DFT results

When an Al atom (in C4H10AlO; bonded to O and C, and to 3 O of the surface) of the adsorbed product of the step O-H* + AlMe2(OiPr) → O-AlMe(OiPr)* + CH4 on chlorinated α-Al$_{2}$O$_{3}$(0001) surface holding 5.1 bridging OH and 5.1 terminal Cl per nm² (coverage 0.73 per nm²) is calculated with PBEsol ΔSCF on r2SCAN+rVV10 geometries (remark: not checked against measurements; the product may have lower forms), the relative Al 2p3/2 binding energy (zero at Al bonded to O and 2 C in gas-phase Me2AlOiPr) is 1.53 eV.